DFT results

## BiCrF5 (space group C2/c)
r²SCAN+U results
mean Bader charge (Bi): 2.28 e
mean Bader charge (Cr): 1.62 e
mean Bader charge (F): -0.78 e

## Sn4 Zn1 (space group I4/mmm, no. 139)
DFT (r2SCAN) results
mean Bader charge (Zn): 0.00 e
mean Bader charge (Sn): 0.00 e

## C15 SmRh2
DFT (r2SCAN) results
mean Bader charge (Sm): 1.47 e
mean Bader charge (Rh): -0.73 e

## Sr2LaCu3O6 (space group P4/mmm)
r²SCAN+U results
mean Bader charge (Sr): 1.61 e
mean Bader charge (La): 2.10 e
mean Bader charge (Cu): 0.86 e
mean Bader charge (O): -1.31 e

## Cs2AgLaI6 (space group P-3m1)
r²SCAN+rVV10 results
mean Bader charge (Cs): 0.86 e
mean Bader charge (Ag): 0.34 e
mean Bader charge (La): 1.83 e
mean Bader charge (I): -0.65 e

## Ag3 Ba1 Ga2 (space group P6/mmm, no. 191)
DFT (r2SCAN) results
mean Bader charge (Ba): 1.23 e
mean Bader charge (Ag): -0.43 e
mean Bader charge (Ga): 0.03 e

## Cr8 Ga1 Ta3 (space group P3m1, no. 156)
DFT (r2SCAN) results
mean Bader charge (Ta): 0.72 e
mean Bader charge (Cr): -0.25 e
mean Bader charge (Ga): -0.17 e

## Co1 Mg2 Zn1 (space group Imm2, no. 44)
DFT (r2SCAN) results
mean Bader charge (Mg): 1.51 e
mean Bader charge (Co): -1.70 e
mean Bader charge (Zn): -1.32 e

## Cs2 F5 Tl1 (space group C2/m, no. 12)
DFT (r2SCAN) results
mean Bader charge (Cs): 0.93 e
mean Bader charge (Tl): 1.90 e
mean Bader charge (F): -0.75 e

## La5 Mg1 (space group R32, no. 155)
DFT (r2SCAN) results
mean Bader charge (La): 0.08 e
mean Bader charge (Mg): -0.42 e

## Zr3ZnGa3 (space group C2/m)
DFT (r2SCAN) results
mean Bader charge (Zr): 1.35 e
mean Bader charge (Zn): -0.59 e
mean Bader charge (Ga): -1.15 e

## Co1 N3 Np1 Rb1 (space group P-1, no. 2)
DFT (r2SCAN) results
mean Bader charge (Rb): 0.82 e
mean Bader charge (Co): 0.92 e
mean Bader charge (Np): 2.24 e
mean Bader charge (N): -1.33 e